Calculated properties

compound & case & method & remark & net Co growth per cycle (100 °C) [atoms/nm²] & net Si growth per cycle (100 °C) [atoms/nm²] & net Co growth per cycle (200 °C) [atoms/nm²] & net Si growth per cycle (200 °C) [atoms/nm²] & net Co growth per cycle (300 °C) [atoms/nm²] & net Si growth per cycle (300 °C) [atoms/nm²] \\
\hline
thermal-mode ALD of CoSi₂, step 1 CoH(PF₃)₄, step 2 SiCl₄, step 3 H₂, on the CoSi₂(110) growth surface with both Co and Si in the terminating layer & doses: 10 Pa for 2 s then 100 Pa for 10 s then 100 Pa for 10 s, with 5 s purges & a mean-field microkinetic model on RPBE//rev-vdW-DF2 (worse than guessing on published processes) & this model missed its lab check; growth from the precursor alone may be false; some by-products' volatility is assumed; no growth of CoSi2; that may be false, as this functional puts deposition too far uphill & 0.00 & 0.00 & 0.00 & 0.00 & 0.00 & 0.00 \\